HfN3NbTa (P3m1), neutral Ta vacancy (site 2 of 2), 48-atom cell, chemical potentials of the pure elements by HSE06 (remark: doubtful: it includes the strain energy of another functional's geometry) → formation energy 2.38 eV
Bi3O6Sc (P21/c), neutral Bi vacancy (6-fold site), 40-atom cell, chemical potentials of the pure elements by PBEsol → formation energy 3.49 eV
HfO6Pb2Ti (Cm), neutral Pb vacancy (site 2 of 2), 30-atom cell, chemical potentials of the pure elements by PBEsol → formation energy 4.52 eV
GaPtSr (P-6m2), neutral C interstitial defect, 24-atom cell, chemical potentials of the pure elements by HSE06 (remark: doubtful: it includes the strain energy of another functional's geometry) → formation energy 2.56 eV
AtCa2Sb (R-3m), neutral He interstitial defect, 28-atom cell, chemical potentials of the pure elements by r2SCAN → formation energy 0.60 eV
Mo2Nb2W3 (R-3m), neutral Mo antisite on the Nb site, 28-atom cell, chemical potentials of the pure elements by PET-MAD-S 1.6 (machine-learned potential) → formation energy 0.21 eV
CuIn7La2 (P4mm), neutral In vacancy (site 2 of 5), 30-atom cell, chemical potentials of the pure elements by r2SCAN → formation energy -0.22 eV
Cd5S4Te2Zn (P3m1), neutral Cd vacancy (site 2 of 5), 36-atom cell, chemical potentials of the pure elements by PET-OMat-S (machine-learned potential) → formation energy 1.48 eV
CaLa6Te8 (I4/mmm), neutral Te vacancy (5-fold site), 30-atom cell, chemical potentials of the pure elements by PBEsol → formation energy 4.12 eV
YPtPdIn (P63mc), neutral Pd vacancy, 32-atom cell, from the pure elements by PBEsol → formation energy 1.54 eV
PtNi6AgAl8 (Cmmm), neutral Ag-on-Ni antisite (site 3 of 3), 32-atom cell, from the pure elements by AM05 (remark: doubtful: it includes the strain energy of another functional's geometry) → formation energy 1.51 eV
Al2Co2IrRhTi2 (P-4m2), neutral Rh vacancy, 32-atom cell, chemical potentials of the pure elements by PBEsol → formation energy 1.91 eV
OSc2Y2 (P4/mmm), neutral Sc vacancy (14-fold site), 30-atom cell, chemical potentials of the pure elements by MACE-MPA-0 (machine-learned potential) (remark: doubtful: it relaxed to a cell whose proportions differ from the given one's by over 8%) → formation energy 2.09 eV
I4Sr (P-1), neutral I vacancy (next to 1 I and 3 Sr), 30-atom cell, I-rich growth conditions by r2SCAN → formation energy 1.83 eV
AlAs4Ga2In (Pm), neutral In antisite on the Ga site (site 1 of 2), 32-atom cell, chemical potentials of the pure elements by revTPSS (remark: doubtful: it includes the strain energy of another functional's geometry) → formation energy 0.35 eV
Cr2FeNRh (P4/mmm), neutral Fe vacancy, 30-atom cell, chemical potentials of the pure elements by BEEF-vdW (remark: doubtful: it includes the strain energy of another functional's geometry) → formation energy 0.33 eV
CaZn2Al2 (I4/mmm), neutral Ca vacancy, 25-atom cell, from the pure elements by PBEsol → formation energy 3.34 eV
MgO8Si2Zn3 (C2), neutral O vacancy (site 1 of 4), 28-atom cell, chemical potentials of the pure elements by MACE-MPA-0+D3(BJ) (machine-learned potential) → formation energy 5.95 eV
CuMgPd2 (P4/mmm), neutral C interstitial defect, 32-atom cell, chemical potentials of the pure elements by PBEsol → formation energy 1.46 eV
Hf2S4Se2Sn (P3m1), neutral S vacancy (site 3 of 4), 36-atom cell, chemical potentials of the pure elements by rVV10 → formation energy 1.43 eV
Ca2Pt3CuAl4 (P-4m2), neutral Pt vacancy (4-fold site), 30-atom cell, from the pure elements by PBEsol (remark: doubtful: it relaxed to a cell whose proportions differ from the given one's by over 8%) → formation energy 2.35 eV
Ga2In3N8Sc3 (C2/m), neutral In vacancy (site 2 of 2), 48-atom cell, chemical potentials of the pure elements by HSE06 (remark: doubtful: it includes the strain energy of another functional's geometry) → formation energy 4.93 eV
MgO (Ibam), neutral H interstitial defect, 48-atom cell, Mg-rich growth conditions by r2SCAN → formation energy 2.50 eV
MoNbS6W (P3m1), neutral S self-interstitial, 36-atom cell, chemical potentials of the pure elements by LDA (remark: doubtful: it includes the strain energy of another functional's geometry) → formation energy 1.48 eV